r2SCAN gives Sc2ZrNi9 (space group R-3m) a magnetisation of 0.10 T and a spin polarisation at Fermi level of -47 %.

r2SCAN predicts that LiPdIn2 (space group Fm-3m) has an interband ε2 (3 eV) of 9.3 and an interband ε2 (5 eV) of 5.5.